{"compound": "Ru₂CoPtAl₄", "space_group": "Cmmm", "system": "neutral antisite platinum on the ruthenium sublattice, relative to the pure elements, supercell of 32 atoms", "method": "BEEF-vdW", "remark": "doubtful: it includes the strain energy of another functional's geometry", "formation enthalpy [eV]": -0.8}
{"compound": "In₇GaTe₈", "space_group": "C2", "system": "neutral indium vacancy (site 4 of 5), relative to the pure elements, supercell of 32 atoms", "method": "PBEsol", "remark": "doubtful", "formation enthalpy [eV]": 0.4}
{"compound": "ZrGaAl₂", "space_group": "I4/mmm", "system": "neutral antisite aluminum on the zirconium sublattice, relative to the pure elements, supercell of 36 atoms", "method": "r²SCAN+SOC", "remark": "doubtful: it includes the strain energy of another functional's geometry", "formation enthalpy [eV]": 3.1}
{"compound": "YSc₂O₄", "space_group": "Cmcm", "system": "neutral antisite scandium on the yttrium sublattice, relative to the pure elements, supercell of 42 atoms", "method": "r2SCAN", "formation enthalpy [eV]": 0.3}
{"compound": "In₄NAs₃", "space_group": "Amm2", "system": "neutral antisite indium on the arsenic sublattice (site 1 of 2), relative to the pure elements, supercell of 32 atoms", "method": "SOGGA", "remark": "doubtful: it includes the strain energy of another functional's geometry", "formation enthalpy [eV]": 1.3}
{"compound": "ZrTaSn₂Se₈", "space_group": "P2/m", "system": "neutral tin vacancy, relative to the pure elements, supercell of 36 atoms", "method": "r²SCAN+D3(BJ)", "remark": "doubtful: the cell, or its vacuum, may be too small for this result", "formation enthalpy [eV]": 3.0}
{"compound": "Y₆Se₂S₃", "space_group": "P1̄", "system": "neutral yttrium vacancy (next to 3 S and 3 Se), relative to the pure elements, supercell of 33 atoms", "method": "SevenNet-l3i5 (machine-learned potential)", "formation enthalpy [eV]": 1.4}
{"compound": "seligmannite (CuPbAsS₃)", "system": "neutral antisite arsenic on the sulfur sublattice (site 4 of 4), relative to the pure elements, supercell of 24 atoms", "method": "LDA", "remark": "doubtful: it includes the strain energy of another functional's geometry", "formation enthalpy [eV]": 1.6}
{"compound": "Nb₄GaTe₆Se₂", "space_group": "Imm2", "system": "neutral antisite tellurium on the selenium sublattice, relative to the pure elements, supercell of 26 atoms", "method": "PBEsol", "formation enthalpy [eV]": 0.8}
{"compound": "Ba₄SbS₂", "space_group": "P2₁/m", "system": "neutral interstitial hydrogen atom, relative to the pure elements, supercell of 28 atoms", "method": "PBEsol", "formation enthalpy [eV]": -1.1}
{"compound": "TiNbV4", "space_group": "F-43m", "system": "neutral V-on-Nb antisite, 24-atom cell, from the pure elements", "method": "r2SCAN", "formation enthalpy [eV]": 0.5}
{"compound": "Hf₄Ir₃Cu", "space_group": "Pmm2", "system": "neutral iridium vacancy (site 1 of 3), relative to the pure elements, supercell of 32 atoms", "method": "optB88-vdW", "remark": "doubtful: it includes the strain energy of another functional's geometry", "formation enthalpy [eV]": 2.7}
{"compound": "FrMnSb", "space_group": "P4/nmm", "system": "neutral manganese vacancy, relative to the pure elements, supercell of 24 atoms", "method": "PBEsol", "formation enthalpy [eV]": 0.6}
{"compound": "Ge₆S₃SeTe₂", "space_group": "Pm", "system": "neutral antisite tellurium on the selenium sublattice, relative to the pure elements, supercell of 48 atoms", "method": "r2SCAN", "remark": "doubtful: it includes the strain energy of another functional's geometry", "formation enthalpy [eV]": 0.6}
{"compound": "Sr₂Cu₂SSeF₂", "space_group": "P4mm", "system": "neutral antisite copper on the selenium sublattice, relative to the pure elements, supercell of 32 atoms", "method": "SevenNet-0+D3(BJ) (machine-learned potential)", "formation enthalpy [eV]": 3.5}
{"compound": "Y6Ge3Se2Te", "space_group": "C2/m", "system": "neutral Y vacancy (next to 3 Ge, 2 Se and 1 Te), 36-atom cell, from the pure elements", "method": "HSE06", "remark": "doubtful: it includes the strain energy of another functional's geometry", "formation enthalpy [eV]": 5.1}
{"compound": "Ti6In2N", "space_group": "P-3m1", "system": "neutral In vacancy, 27-atom cell, from the pure elements", "method": "SOGGA", "remark": "doubtful: it includes the strain energy of another functional's geometry", "formation enthalpy [eV]": 4.2}
{"compound": "Bi4Sb2Se3Te6", "space_group": "P3m1", "system": "neutral Bi vacancy (site 1 of 4), 45-atom cell, from the pure elements", "method": "rVV10", "formation enthalpy [eV]": 2.7}
{"compound": "V₂ReMoS₈", "space_group": "Pmm2", "system": "neutral sulfur vacancy (next to 2 Re and 1 V), relative to the pure elements, supercell of 24 atoms", "method": "HSE06", "remark": "doubtful: it includes the strain energy of another functional's geometry", "formation enthalpy [eV]": 2.9}
{"compound": "V₂RhPt", "space_group": "Cmmm", "system": "neutral vanadium vacancy, relative to the pure elements, supercell of 32 atoms", "method": "PBEsol", "formation enthalpy [eV]": 2.7}
{"compound": "Y₄Se₅Te", "space_group": "C2/m", "system": "neutral interstitial fluorine atom, relative to the pure elements, supercell of 30 atoms", "method": "HSE06", "remark": "doubtful: it includes the strain energy of another functional's geometry", "formation enthalpy [eV]": -2.0}
{"compound": "Mg₂Cd₃Se₂Te₃", "space_group": "Cm", "system": "neutral interstitial lithium atom, relative to the pure elements, supercell of 30 atoms", "method": "PBEsol+D3(BJ)", "remark": "doubtful: it includes the strain energy of another functional's geometry", "formation enthalpy [eV]": 0.0}
{"compound": "In4Ga2AlAs7", "space_group": "Cm", "system": "neutral Ga vacancy (site 1 of 2), 42-atom cell, from the pure elements", "method": "PET-OMat-S+D3(BJ) (machine-learned potential)", "formation enthalpy [eV]": 2.6}
{"compound": "Ag₃GaBi₃S₈", "space_group": "R3̄m", "system": "neutral antisite gallium on the silver sublattice, relative to the pure elements, supercell of 30 atoms", "method": "MACE-MPA-0 (machine-learned potential)", "formation enthalpy [eV]": -1.3}
{"compound": "In₃Al₃PSb₅", "space_group": "P3m1", "system": "neutral antisite indium on the aluminum sublattice (site 3 of 3), relative to the pure elements, supercell of 36 atoms", "method": "SOGGA", "formation enthalpy [eV]": 0.0}
{"compound": "LaSc3Al8", "space_group": "P3m1", "system": "neutral Al vacancy (next to 6 Al, 2 La and 4 Sc), 36-atom cell, from the pure elements", "method": "r2SCAN", "formation enthalpy [eV]": 1.9}
{"compound": "Y3ScO", "space_group": "Pm-3m", "system": "neutral Y vacancy, 35-atom cell, from the pure elements", "method": "PBEsol", "formation enthalpy [eV]": 2.2}
{"compound": "Sc₄Sb₃Se", "space_group": "Pmm2", "system": "neutral selenium vacancy, relative to the pure elements, supercell of 32 atoms", "method": "SOGGA", "remark": "doubtful: it includes the strain energy of another functional's geometry", "formation enthalpy [eV]": 4.6}
{"compound": "Mg₈SiGe₃", "space_group": "Pm3̄m", "system": "neutral germanium vacancy, relative to the pure elements, supercell of 24 atoms", "method": "PBEsol", "formation enthalpy [eV]": 2.3}
{"compound": "MgSc₂Ru₄Al", "space_group": "P4/mmm", "system": "neutral magnesium vacancy, relative to the pure elements, supercell of 32 atoms", "method": "r²SCAN-L", "remark": "doubtful: it includes the strain energy of another functional's geometry", "formation enthalpy [eV]": 3.1}
{"compound": "ScPd₂In₂", "space_group": "P3̄m1", "system": "neutral indium vacancy, relative to the pure elements, supercell of 30 atoms", "method": "mBEEF", "remark": "doubtful: it includes the strain energy of another functional's geometry", "formation enthalpy [eV]": 2.4}
{"compound": "Pt₃Ag₅", "space_group": "P4/mmm", "system": "neutral silver vacancy (site 1 of 3), supercell size: 32 atoms, chemical potential limit: Pt-rich", "method": "HSE06", "remark": "doubtful: it includes the strain energy of another functional's geometry", "formation enthalpy [eV]": 0.7}